[rVV10] Pb2NiF6 (space group P-3): bulk modulus = 76 GPa